Simulation summary

compound & space group & system & method & remark & result & experimental value \\
\hline
BaAgBr$_6$ & C2/m, No. 12 & - & PET-MAD-S 1.6 (machine-learned potential) & - & lowest zone-center optical phonon frequency (negative if imaginary) -60.40 cm-1 & - \\
In$_6$O & R$\bar{3}$m, No. 166 & - & MACE-MPA-0 (machine-learned potential) & - & lowest zone-center optical phonon frequency (negative if imaginary) 18.87 cm-1 & - \\
HfTiTa2Si8 & P2 & - & PET-OMat-S (machine-learned potential) & - & lowest zone-center optical phonon frequency (negative if imaginary) 97.89 cm-1 & - \\
TaCdCu & P4/nmm, No. 129 & - & PET-OMat-S (machine-learned potential) & - & lowest zone-center optical phonon frequency (negative if imaginary) 33.59 cm-1 & - \\
MgZrIrAl & F$\bar{4}$3m, No. 216 & - & WC & - & lowest zone-center optical phonon frequency (negative if imaginary) 149.0 cm-1 & - \\
Co4Ga3Sn & R-3m & - & GGA-PBEsol & - & lowest zone-center optical phonon frequency (negative if imaginary) 102.9 cm-1 & - \\
Pt7GeSi6 & P4/mmm & - & SevenNet-0 (machine-learned potential) & doubtful: it relaxed to a cell whose proportions differ from the given one's by over 8% & lowest zone-center optical phonon frequency (negative if imaginary) -77.80 cm-1 & - \\
C22H14N2 & P21/c & at 1.5 GPa & PET-MAD-S 1.6+D3(BJ) (machine-learned potential) & - & lowest zone-center optical phonon frequency (negative if imaginary) 44.32 cm-1 & - \\
YSn$_3$N$_4$ & P6$_3$/mmc, No. 194 & - & GGA-PBEsol & - & lowest zone-center optical phonon frequency (negative if imaginary) -53.81 cm-1 & - \\
MnFe$_5$Ni & R3m, No. 160 & - & MEAM (force field) & - & lowest zone-center optical phonon frequency (negative if imaginary) 46.68 cm-1 & - \\
ScNbO$_4$ (scandium orthoniobate) & Cmmm, No. 65 & - & SevenNet-l3i5 (machine-learned potential) & - & lowest zone-center optical phonon frequency (negative if imaginary) -140.5 cm-1 & - \\
Cd6ZnS2Se5 & R3m & - & Stillinger-Weber (force field) & - & lowest zone-center optical phonon frequency (negative if imaginary) 30.47 cm-1 & - \\
Cu$_6$AlSn & P$\bar{6}$m2, No. 187 & - & SevenNet-l3i5 (machine-learned potential) & - & lowest zone-center optical phonon frequency (negative if imaginary) 82.22 cm-1 & - \\
NaH$_6$PO$_6$ & P2$_1$2$_1$2$_1$, No. 19 & 7.5 GPa & r²SCAN & - & lowest zone-center optical phonon frequency (negative if imaginary) 80.70 cm-1; direction-averaged optical dielectric constant 2.371; static refractive index n(0) averaged over directions 1.540 & NaH6PO6 (orthorhombic, P212121) at ambient pressure: refractive index 1.4629 (single listed value) \\
Y4SeS3 & Cmmm & - & PET-OMAD-S (machine-learned potential) & - & lowest zone-center optical phonon frequency (negative if imaginary) 84.41 cm-1 & - \\
Ga3AlAsBi3 & Pmm2 & - & MACE-MPA-0 (machine-learned potential) & - & lowest zone-center optical phonon frequency (negative if imaginary) 36.75 cm-1 & - \\